DFT results

## Nb3Sb [Pm-3n], (310) surface
DFT-PBEsol results
γ$_{surf}$: 2.3 J m⁻²

## Ta$_7$NbW$_4$ (001) [Immm, no. 71]
r²SCAN+rVV10 results
γ$_{surf}$: 3.1 J m⁻²

## CuIn$_2$S$_3$I (010) [Cm, no. 8]
DFT-r2SCAN results
γ$_{surf}$: 0.5 J m⁻²

## Ni2Rh3 [C2/m], (20-1) surface
DFT-r2SCAN results
γ$_{surf}$: 2.5 J m⁻²

## Ta$_4$CoBe (211) [I422, no. 97], non-spin-polarized
DFT-r2SCAN results
γ$_{surf}$: 2.7 J m⁻²

## Zn2InSb5 [Cm], (11-1) surface
RPBE results
γ$_{surf}$: 0.0 J m⁻²

## WCr$_2$ (101) [I4/mmm, no. 139]
DFT-r2SCAN results
γ$_{surf}$: 3.2 J m⁻²

## Rb$_3$GeSe$_3$ (100) [C2/c, no. 15]
r²SCAN+rVV10 results
γ$_{surf}$: 0.4 J m⁻²